Hf4CN3 (Pm-3m)
functional: PBEsol
DOS within ~0.2 eV of EF: 0.269 states/eV per atom

CuAl₇ (Fmmm, orthorhombic), at the lattice parameters of AgAl₇
functional: r2SCAN
e-ph coupling constant: 0.549
electron mean free path (EMFP) at 300 K: 11.94 nm

RbAlC₂O₆ (R3̄, rhombohedral), at the lattice parameters of KAlC₂O₆
functional: DD-r2SCANH
computed Eg (direct): 9.243 eV

Na₂CdSTe (P3m1, trigonal)
functional: MACE-MPA-0 (machine-learned potential)
remark: without LO-TO splitting
highest-frequency Γ mode without LO–TO splitting: 229 cm^-1